According to DFT-HSE06, Zn5In2Te6Se2 (Cm) has a formation energy referenced to the I-4m2 phases of Zn5In2Se8 and Zn5In2Te8 of 13.10 meV/atom.